Calculated properties

The reaction O-H* + SiMe3(NHSiMe3) → O-SiMe3* + SiMe3(NH2) (first ligand exchange) on α-cristobalite SiO$_2$(101) surface with a single-silanol density of 4.9 nm⁻² (surface supercell of 1.63 nm²) was studied in rev-vdW-DF2//r2SCAN+rVV10 (remark: not checked against measurements), where its ΔE$_{ads}$ before reaction (negative if bound) equals -0.84 eV, its net reaction energy including product desorption, from separated reactants to separated products equals -0.68 eV, its energy of reaction from isolated reactants to isolated products, at the best site identified equals -0.78 eV, its reaction energy excluding product desorption (separated reactants to adsorbed products) equals -1.14 eV and its desorption energy of the gas-phase product equals 0.46 eV. an N vacancy near the interface of Si2N2O on Si(001) (1.7 Å into the amorphous Si2N2O from interface 2, at a site bonded to 3 Si) was studied in HISS (remark: one site in one model; a nearby site is lower; a lower state of another sort isn't counted; the same calculation in HSE06 missed its lab check), where its thermodynamic charge-state transition energy (+1/0) from the top of the silicon valence band equals 0.83 eV. an isolated system of one neutral nickel atom and one neutral platinum atom (lowest state found, E(AB) − E(A) − E(B)) was studied in scalar-relativistic r2SCAN (remark: not checked against measurements; lacks spin-orbit coupling, which matters here), where its interaction energy at a separation of 1.6 Å equals 5.153 eV, its interaction energy at a separation of 1.8 Å equals -0.836 eV and its interaction energy at a separation of 2 Å equals -2.856 eV. the gas-phase dissociative electron attachment e⁻ + BH(NMe2) → BH + NMe2⁻ was studied in PBE0-D3(BJ)//ωB97X-D3(BJ) (remark: not checked against measurements), where its 0 K thermochemical threshold energy equals 4.50 eV.